MgSnP2 (space group I-42d), (001) surface, a half layer of P termination above MgSn by r2SCAN meta-GGA -> outward displacement of the outermost P atoms relative to the slab centre 0.04 angstrom
TaCrP (space group Pnma), (001) surface, Cr termination above P by r2SCAN meta-GGA -> outward displacement of the outermost Cr atoms relative to the slab centre 0.11 angstrom
LiCoF4 (space group P21/c), (010) surface, F termination above F and LiCo by r2SCAN+U -> outward displacement of the outermost F atoms relative to the slab centre -0.04 angstrom
Y5Si3 (space group P63/mcm), (10-11) surface, a half layer of Y termination above Si, Y, YSi, Y, Si and 2 Y by r2SCAN meta-GGA -> outward displacement of the outermost Y atoms relative to the slab centre -0.33 angstrom